r2SCAN shifted to the HSE06 gap gives TmCuW2O8 (P2/c) a long-wavelength refractive index of 2.43, an electronic contribution to the dielectric constant of 5.89, an index of refraction n for 589 nm light of 2.80, an optical anisotropy Δn in the long-wavelength limit of 0.331, a birefringence at a wavelength of 589 nm of 0.554 and an optical absorption edge at 1 μm⁻¹ (direct transitions only) of 2.28 eV.

r²SCAN predicts that Pt₅Ni₄ (I4/mmm, #139) has a ρλ figure of merit along the worst transport axis of 9.95 ×10⁻¹⁶ Ω m² and a spin polarization of the current of 34 %.

r²SCAN predicts that Rh₅Mo (Cmmm, #65) (remark: metallic, and in good metals electrons carry most of the heat) has a ratio of bulk modulus to shear modulus of 1.79, a P-wave velocity VP of 6.38 km s⁻¹, a speed of sound (transverse waves) of 3.61 km s⁻¹, a mean sound velocity vm of 4.02 km s⁻¹, a Debye characteristic temperature of 497 K and a minimum lattice contribution to the thermal conductivity of 1.3 W m⁻¹ K⁻¹.

r2SCAN+U gives Cs3Li2UBr9 (P-3m1) a conduction-band effective mass parallel to the ab plane of 6.4 m0 and a conduction-band effective mass along c of 21 m0.

r²SCAN gives Zn₆Ag₆Ba (Immm, #71) a Ba 5d PDOS at EF (states/eV/Ba atom) of 1.01, an Ag 4d PDOS at EF (states/eV/Ag atom) of 0.044 and a Zn 3d PDOS at EF (states/eV/Zn atom) of 0.007.

r2SCAN shifted to the HSE06 gap + spin-orbit coupling gives BiAuNa₂ (Cmcm, #63) an a-axis refractive index at 589 nm of 3.35, a real part of the refractive index for E ∥ b at 589 nm of 3.98 and a RI at 589 nm (along c) of 2.79.

r²SCAN gives PdCa₃ (Cmcm, #63) a CIE 1976 lightness of 85, an a* value of -3, a yellowness (b*) of 15 and a C*ab of 15.

r²SCAN gives In₂RhMg₂ (I4₁/amd, #141) a mean Bader atomic volume of magnesium of 7.8 Å3, a mean Bader atomic volume of rhodium of 29.0 Å3 and a mean Bader atomic volume of indium of 30.5 Å3.

r²SCAN predicts that BaRhIn2 (Cmcm) has an elastic shear modulus of 24.3 GPa, an elastic modulus of 62.3 GPa, a Poisson ratio (ν) of 0.28, a density of 7.46 g/cm3, a bulk modulus −V(∂P/∂V) of 41.7 GPa and a universal anisotropic index of 1.7.

r²SCAN predicts that InCu₂Rh₅La₂ (P4/mbm, #127) has a ρλ figure of merit along the worst transport axis of 24.8 ×10⁻¹⁶ Ω m².

r²SCAN predicts that CoTaB₄ (P6/mmm, #191) has an unscreened Drude ħω_p of 3.13 eV, a smallest principal value of unscreened ħω_p of 2.78 eV, a position of the lowest plasmon resonance of 11.28 eV, a solar absorptance of an opaque sample of 44 %, a visible light transmission (VLT) through a 10 nm film of 23 % and a hyperbolic spectral bandwidth Δ(ħω) of 0.00 eV.

r²SCAN gives Fe₇Y₃Si₂ (R3̄m, #166) a minimum iron–silicon bond distance d_min of 2.40 Å, a shortest Fe–Fe bond length of 2.56 Å, a minimum yttrium–iron bond distance d_min of 3.00 Å and a minimum yttrium–silicon bond distance d_min of 3.00 Å.